Simulation summary

SrCrO2 in P4/mmm, on the lattice of SrCuO2
functional: DFT-LDA
net magnetic moment μ: 0.67 μB per atom

CaSn4Se5 in R-3m, +3.6% shear strain between [0001] and [11-20]
functional: PET-OMAD-S (machine-learned potential)
strain energy E_s: 4.741 meV/atom
shear component of the stress tensor: 1.602 GPa

AuCu2Al3 in P4/mmm
functional: EAM (force field)
remark: without LO-TO splitting
ω_max(Γ): 279 1/cm

Ni3AuCu2 in P6/mmm
functional: LDA+SOC
remark: doubtful
net magnetic moment μ: 0.16 μB per atom

Ru2Rh4Ni5 in P-1
functional: MACE-MPA-0 (machine-learned potential)
isotropic shear modulus μ (Hill approximation): 108.8 GPa
isotropic Young's modulus in the Voigt–Reuss–Hill (VRH) scheme: 283.4 GPa
Poisson's ratio ν_H in the Hill approximation: 0.302
longitudinal sound speed in the polycrystalline material: 6.001 km/s
isotropic aggregate V_S: 3.193 km/s
θ_D from elastic constants: 453.7 K

Fe7Ni2 in P-3m1, +1.2% biaxial strain in the (0001) plane
functional: DFT (PBEsol)
strain energy E_s: 3.998 meV/atom
average in-plane stress (tensile positive): 5.048 GPa

Ag2MnSiS4 in I-42m, spins up-up-down
functional: LDA+U
net magnetic moment μ: 0.21 μB per atom

nickel(II) tungstate (NiWO4) in P2/c
functional: SCAN
remark: doubtful
hole effective mass (harmonic mean over directions): 1.827 m₀

La3YAu4Pb4 in C2/m
functional: BLYP
DOS within ~0.4 eV of E_F: 0.448 states/eV per atom

CsRbHgTe in P4_222
functional: DD-r2SCANH
calculated band gap E_g: 2.97 eV

MnTeS2 in R-3m, +1% biaxial strain in the (0001) plane
functional: HSE06 hybrid DFT
DOS within ~0.2 eV of E_F: 0.419 states/eV per atom
near-E_F spin polarization: 48.74 %
max. atomic spin moment m_s: 3.838 Bohr magnetons

HgIn4Sb4Se in R3m, on the lattice of HgIn4Sb4S
functional: r2SCAN meta-GGA
remark: doubtful: the gap is so narrow that the bands may be crossed or inverted
calculated direct gap E_g,dir: 0.036 eV

Pd3Ag2Cu2 in C2/m
functional: r2SCAN meta-GGA
DOS within ~0.2 eV of E_F: 0.284 states/eV per atom
isotropic shear modulus μ (Hill approximation): 41.90 GPa
isotropic Young's modulus in the Voigt–Reuss–Hill (VRH) scheme: 115.0 GPa
Poisson's ratio ν_H in the Hill approximation: 0.372
longitudinal sound speed in the polycrystalline material: 4.373 km/s
isotropic aggregate V_S: 1.975 km/s

Ga5BN5P in Cm
functional: PET-MAD-S 1.6 (machine-learned potential)
min. optical phonon freq. at Γ (imag. as negative): -307.8 1/cm

C3H5NS2 in P-1, at 4.5 GPa
functional: DFT-LDA
calculated band gap E_g: 2.31 eV

indium(I) bromide (InBr) in Cmcm, -3% biaxial strain in the (010) plane
functional: AM05
strain energy E_s: 6.952 meV/atom
average in-plane stress (tensile positive): -1.200 GPa

UCo2Ge2 in I4/mmm, +2.4% biaxial strain in the (001) plane
functional: SevenNet-l3i5 (machine-learned potential)
min. optical phonon freq. at Γ (imag. as negative): -29.13 1/cm

Cd2HgS3 in I4/mmm
functional: DFT (PBEsol)
V/N: 20.0 Å³/atom

BaLaFeSnO6 in Pc
functional: PET-OMat-S (machine-learned potential)
remark: not the ground state
V/N: 13.7 Å³/atom

LuScH4F2 in I4/mmm
functional: r2SCAN meta-GGA
hole effective mass (harmonic mean over directions): 0.650 m₀

SrPbTeO6 in P312
functional: r2SCAN meta-GGA
elastic modulus C13: 50.84 GPa
elastic modulus C33: 92.86 GPa
elastic modulus C44: 39.33 GPa
Poisson's ratio ν_H in the Hill approximation: 0.302
longitudinal sound speed in the polycrystalline material: 4.825 km/s
isotropic aggregate V_S: 2.568 km/s

Mg4CdHgS6 in P2/m
functional: SCAN
enthalpy of formation: -1.21 eV/atom

hexagonal InGaO3 in P6_3/mmc, +1.5% shear strain between [1-100] and [0001]
functional: HSE06 hybrid DFT
calculated direct gap E_g,dir: 3.523 eV
strain energy E_s: 0.847 meV/atom
shear component of the stress tensor: 1.523 GPa
measured: unstrained InGaO3 (β-Ga2O3 type, C2/m): band gap = 3.3 eV (approximate)

platinum monosulfide (PtS) in P4_2/m, +1.5% shear strain between [100] and [001]
functional: HSE06 hybrid DFT
calculated direct gap E_g,dir: 1.369 eV
strain energy E_s: 0.603 meV/atom
shear component of the stress tensor: 0.755 GPa
measured: unstrained PtS (P42/mmc): band gap = 0.64 eV (thermal gap)